Calculated properties

gas-phase ion-pair formation e⁻ + (CH2SiCl2)2 → C2H3Cl4Si2⁺ (SMILES Cl[Si]1(Cl)[CH][Si](Cl)(Cl)C1) (rearranged) + H⁻ + e⁻, parent molecule: 1,1,3,3-tetrachloro-1,3-disilacyclobutane by ωB97M-V//ωB97X-D3(BJ) (remark: not checked against measurements) → thermochemical threshold energy at 0 K 11.86 eV
non-crystalline Ga-Zn oxide of metal composition Ga:Zn = 5:1, Ga atom (neighbours O at 1.81, 1.86 and 1.87 Å; H at 1.65 Å; nearest metal Ga at 2.72 Å; 1.65 Å from the defect) at an O vacancy holding one H (charge 0; as H on metal; the missing O was bonded to 2 Ga and 1 Zn; nearest metals Ga at 1.8 Å, Zn at 2.0 Å, Ga at 2.2 Å, Ga at 2.6 Å and Ga at 2.8 Å) by LAK on r2SCAN geometries (remark: a learned potential made the glass; this form is never the stable one in HSE06) → net s spin on the atom (in its PAW sphere) 0.003 electrons, net p spin on the atom (in its PAW sphere) 0.016 electrons, net d spin on the atom (in its PAW sphere) 0.004 electrons
bare Pt(111) versus amorphous HfO2 with 6.7 OH per nm², initial uptake of tetrakis(dimethylamido)hafnium after the inhibitor 3-hexyne (100 Pa; a full layer wherever it stays), precursor at 10 Pa by transition-state theory on rev-vdW-DF2//r2SCAN+rVV10 (no better than guessing on published processes) (remark: this method missed its lab check on sticking probabilities; first steps on ideal surfaces, not a film's selectivity; one patch of a glass that a learned potential made; this approach missed its lab check on selectivity; uptake on Pt(111) is rough) → log10 of the uptake rate on Pt(111) over that on HfO2 (150 °C) -19.4, log10 of the uptake rate on Pt(111) over that on HfO2 (250 °C) -17.6, log10 of the uptake rate on Pt(111) over that on HfO2 (350 °C) -16.1
4-layer WS2 nanosheet with mixed stacking (AbA BcB CbC BaB), stacking sequence read from the bottom up, capital letters denote anions by rev-vdW-DF2 (remark: not checked against measurements) → mean electrostatic potential at layer 2's atoms minus layer 1's (from the bottom) -52.3 mV, mean electrostatic potential at layer 3's atoms minus layer 2's (from the bottom) -0.6 mV, mean electrostatic potential at layer 4's atoms minus layer 3's (from the bottom) -68.3 mV
the fcc Cu(111) / fcc Rh(111) junction, listed from the bottom up, matched at 16:13 surface cells, strained by up to 2.2%, each crystal's close-packed rows turned from the last one's by 14° by LAK + Landauer transport (remark: the same calculation in r2SCAN missed its lab check; an idealized interface) → specific resistance 0.451 fΩ m², mean electron reflection probability (incident from the lower Cu) 20.5 %, mean electron reflection probability (incident from the upper Rh) 59.7 %, Landauer conductance per area 0.8887 ×10¹⁵ S/m²
gaseous NbOF2⁻, singlet, anion of: difluorooxoniobium by ωB97X-D3(BJ) → Hirshfeld charge on the Nb atom 0.26 e, Hirshfeld charge on the O atom -0.54 e, Hirshfeld charge on each F atom -0.36 e
gas-phase reaction Rh(EtCp)(chd) → Rh(cyclo[CH2CHCHCHCHCH]) + cyclo[C(CH2CH3)CHCH2CHCH], chd: 1,3-cyclohexadiene by transition-state theory on r2SCAN-D4//PBE0-D3(BJ) with Lindemann falloff (remark: the same calculation in ωB97M-V missed its lab check on main-group rates; the saddle lies below the separated products; a ground state's spin is unsure; a bond opens before this saddle, over an unknown barrier) → log10 of an upper bound on the rate constant in s⁻¹ (300 °C, in 100 Pa of N2) -11.9
bare Cu(111), tricarbonyl(trimethylenemethane)ruthenium adsorbed on a full inhibitor layer of acetylacetone (enol) (bound by Hacac → C5H7O2* + ½ H2; 2.7 per nm²), less one molecule per cell,, 1.48 nm² cell, gas at 10 Pa by transition-state theory on optB88-vdW//r2SCAN+rVV10 (remark: not checked against measurements; the inhibitors move aside, over an unknown barrier; with estimated vibrations) → log10 of the equilibrium fractional coverage by the intact molecule, ignoring reactions (250 °C) -7.5
nitrogen-on-oxygen substitutional defect in amorphous indium-gallium-zinc oxide (In:Ga:Zn molar ratio of 2:1:2), oxygen position formerly bound to zinc (2.01 Å) and indium (2.08, 2.19, 2.24 Å), electron chemical potential at the CBM, atomic references ½N2 and ½O2 by DD-PBE0 (remark: a learned potential made the glass; not checked against measurements, and a related check on crystals missed; a single hole may be bound too weakly; one site in one model) → formation energy (charge 0) 4.83 eV
monoclinic (P21/c) HfO2 with La on 12.5% of the cation sites and compensating vacancies on 3.12% of the O sites, clamped to the polar phase's (001) plane at 0% biaxial strain, in its own lowest orientation, one quasi-random Hf28La4O62 cell by HSE06 on r2SCAN+rVV10 geometries (remark: not checked against measurements) → calculated band gap (counting any defect levels) 5.31 eV
gas-phase dissociative ionization e⁻ + InMe2(OtBu) → InMe(OtBu)⁺ + CH3 + 2 e⁻ by r2SCAN-D4//ωB97X-D3(BJ) (remark: not checked against measurements) → thermochemical threshold energy at 0 K 8.67 eV
[Sn(C2O4)(OH)4]²⁻ in aqueous solution, octahedral, singlet, ligand bound by 2 carboxyl O; ligand, in any protonation state: oxalate by ωB97M-V/SMD//B3LYP-D4 with 12 explicit outer waters → total intrinsic atomic orbital charge on the outer waters -0.49 e
gas-phase EI fragmentation pathway Te(CF3)Cl + e⁻ → [TeCl]⁺ + CF3 + 2e⁻ by B2GP-PLYP-D3(BJ)//ωB97X-D3(BJ) (remark: not checked against measurements) → thermochemical threshold energy at 0 K 10.80 eV
ZnInGaO4 [R3m, rhombohedral], Gd_Zn defect by HSE06 + a hydrogenic model with r2SCAN's band mass (remark: the host's gap may be too narrow; this method missed its lab check; 4f levels left out) → transition level above valence band (+1/0) 3.01 eV, transition level below conduction band (+1/0) 0.03 eV
glassy In2O3, O atom (bonded to 4 In; 2.75 Å from the defect) at interstitial H (charge -1; as H on metal; nearest metals In at 1.8 Å, In at 2.3 Å, In at 2.5 Å, In at 2.5 Å and In at 3.2 Å) by DFT (r2SCAN) (remark: such values missed their lab check; a learned potential made the glass; usually not the lowest form at this charge) → quadrupole coupling C_Q of ¹⁷O 4.76 MHz, field-gradient asymmetry η 0.07
dissociative ionization of gaseous GeF(OH)3 by electron impact to give GeF(OH)2 + OH⁺ + 2 e⁻ by PBE0-D3(BJ)//ωB97X-D3(BJ) (remark: not checked against measurements) → thermochemical threshold energy at 0 K 17.22 eV
the aqueous cleavage of the Ge-Si bond of Ge(SiH3)2F-SiH3 (a cluster model of SiGe) by water, 3 further explicit waters, in pure water, associative path by B3LYP-D4/C-PCM (remark: this method missed its lab check; ωB97M-V's barriers for Ge and SiGe are far above those from measured etch rates) → Gibbs energy rise at 25 °C (between the two points that set ωB97M-V's barrier) 171.0 kJ/mol
isolated neutral C–Re diatomic system, lowest-energy state found, with respect to the isolated atoms by scalar-relativistic LDA (remark: not checked against measurements) → interaction energy (0.5 Å apart) 678.2 eV, interaction energy (0.6 Å apart) 374.1 eV, interaction energy (0.7 Å apart) 211.4 eV
Ru cluster with 6 atoms on Ti(0001), non-reacted adsorption configuration by r2SCAN+rVV10 (remark: this method missed its lab check; the slab's magnetism may be an artefact) → energy of the heaped or upright form less the flat-lying form 7.92 eV
amorphous Si3N4 with 4.3 NH2 and 4.3 NH per nm², MoO2Cl2 adsorbed on a full inhibitor layer of hexafluoroacetylacetone (enol) (bound by Hhfac + NH2* → C5HO2F6* + NH3; 1.7 per nm²), less one molecule per cell,, 1.16 nm² cell, gas at 10 Pa by transition-state theory on optB88-vdW//r2SCAN+rVV10 (remark: not checked against measurements; one patch of a glass that a learned potential made; the slab has a lower form; with estimated vibrations) → log10 of the equilibrium fractional coverage by the intact molecule, ignoring reactions (400 °C) -5.1
rutile-phase TiO2 with 4 substitutional Ge on the Ti sublattice per 8-formula-unit supercell, one special quasirandom structure, stress-free, Cm, axes referred to ideal rutile with a ≤ b, single-domain state at 0 K, strain held fixed by r2SCAN+rVV10 with PBEsol's Born charges and ε∞ (remark: this method missed its lab check; the cell is polar, so this may be a frozen ferroelectric's response; undoped rutile TiO2 comes out much too soft) → mean static permittivity 56.5, static permittivity along a 66.6, static permittivity along b 66.6, static permittivity along c 36.2
gadolinium-doped HfO2 in the polar Pca2_1 phase, Gd on 6.25% of cation sites with compensating V_O on 1.56% of O sites, (001) layer strained biaxially by -1%, random alloy modelled by a single Hf30Gd2O63 SQS, no domain walls, long axis as 1 and polarization direction as 3, fluorite taken as the nonpolar reference by DFT (PBEsol) (remark: not checked against measurements) → elastic constant C44 87 GPa, elastic constant C55 85 GPa, elastic constant C66 125 GPa
methyl-functionalized amorphous SiO2 (model of SiOCH) with 2.8 Si-CH3/nm² and 1.4 OH/nm², reaction O-H* + Ru(tmm)(CO)3 → O-Ru(CO)3(tmm·H)* (Ru(tmm)(CO)3 = tricarbonyl(trimethylenemethane)ruthenium) at a full inhibitor layer of tris(dimethylamino)(methyl)silane (bound by SiMe(NMe2)3 + H* → SiC5H15N2* + C2H7N; 0.7 per nm²), 1.45 nm² slab cell, gas phase at 10 Pa by transition-state theory on rev-vdW-DF2//r2SCAN+rVV10 (remark: not checked against measurements; one patch of a glass that a learned potential made; the slab may have a lower form; with estimated vibrations) → log10 of the rate constant of the reaction from the adsorbed state in s⁻¹ (250 °C) -4.1
an adlayer of atomic Si on Si-terminated hexagonal MoSi2(10-11), 1.07 nm² cell by optB88-vdW//rev-vdW-DF2 (remark: not checked against measurements) → mean formation energy per adsorbate (0.9 per nm², against SiH4(g) and H2(g)) -0.45 eV, mean formation energy per adsorbate (3.7 per nm², against SiH4(g) and H2(g)) -0.32 eV, mean formation energy per adsorbate (5.6 per nm², against SiH4(g) and H2(g)) -0.17 eV, mean formation energy per adsorbate (7.5 per nm², against SiH4(g) and H2(g)) -0.13 eV, mean formation energy per adsorbate (9.4 per nm², against SiH4(g) and H2(g)) -0.08 eV, mean formation energy per adsorbate (11.2 per nm², against SiH4(g) and H2(g)) -0.06 eV